formula, symmetry, system, theory, result
Sr3Ag2Mg2P4, "P-3m1, No. 164", -, r2SCAN meta-GGA, lowest ω_opt(Γ) (< 0 if imaginary) 56.92 cm-1
CdBe2S2Se, Imm2, "+1.6% uniaxial strain along [100], other dimensions held", DFT (PBEsol), lowest ω_opt(Γ) (< 0 if imaginary) 84.12 cm-1; mean electronic dielectric constant ε∞ 6.191; mean long-wavelength refractive index 2.488
PN2F5, P1, at 3 GPa, rVV10, lowest ω_opt(Γ) (< 0 if imaginary) 49.07 cm-1
A15 Mo3Ir, -, at 2.5 GPa, DFT (PBEsol), lowest ω_opt(Γ) (< 0 if imaginary) 90.52 cm-1
CaAu2AgZn2, P-3m1, -2% biaxial strain in the (0001) plane, HSE06 hybrid DFT, lowest ω_opt(Γ) (< 0 if imaginary) 59.99 cm-1
CsKAg2Te2, "P-3m1, No. 164", -, r2SCAN meta-GGA, lowest ω_opt(Γ) (< 0 if imaginary) 36.65 cm-1
Cd4ZnSe2Te3, "R3m, No. 160", on the lattice of Hg4ZnSe2Te3, PET-OMat-S (machine-learned potential), lowest ω_opt(Γ) (< 0 if imaginary) 22.61 cm-1
Cu10SnGe, "C2/m, No. 12", -, r2SCAN meta-GGA, lowest ω_opt(Γ) (< 0 if imaginary) 62.92 cm-1